Re$_2$SiB in No. 63; r2SCAN; density 14.62 g/cm³; cohesive energy 6.67 eV/atom; states at Fermi level 0.491 per eV per atom
MoSBr in No. 216; r2SCAN; density 5.48 g/cm³; energy above competing phases -24 meV/atom; cohesive energy 4.21 eV/atom
NiAs-type RhBi in P63/mmc; PBE; density 11.99 g/cm³; energy above competing phases -14 meV/atom; cohesive energy 4.28 eV/atom; states at Fermi level 0.70 per eV per atom; vs expt.: density 12.65 g/cm³ (pycnometric)
lithium nitridoborate in No. 136; r2SCAN+rVV10; density 1.80 g/cm³; energy above competing phases -201 meV/atom; cohesive energy 4.44 eV/atom; vs expt.: Li3BN2 (α, tetragonal, P42212): density 1.747 g/cm³ (calculated from X-ray cell)